Calculated properties

formula, space group, functional, result
Ta₄GeC₂As, P6̄m2, r2SCAN meta-GGA, principal component of the electric field gradient at the germanium site -9.43 ×10²¹ V/m²; quadrupole asymmetry parameter for germanium 0.00; abs(CQ) for Ge 44.7 MHz; position of the highest-frequency peak in the germanium NQR spectrum 7.45 MHz; principal component of the electric field gradient at the carbon site 0.07 ×10²¹ V/m²; quadrupole asymmetry parameter for carbon 0.00
SrZnZr2N4, Cmcm, r²SCAN shifted to the HSE06 gap, long-wavelength limit of the optical refractive index n∞ 2.76; optical dielectric constant 7.62; refractive index n (λ = 589 nm) 3.10; long-wavelength Δn 0.138; birefringence at a wavelength of 589 nm 0.430; lowest photon energy with direct absorption coefficient α_dir ≥ 1 μm⁻¹ 1.88 eV
Zn₂Ag₂Sr₃, C2/m, r2SCAN meta-GGA, real permittivity ε′ at 633 nm -10; imaginary dielectric function ε2(633 nm) 10
LaTl₃O₆, P2₁/m, r2SCAN meta-GGA, E_form -1.5 eV per atom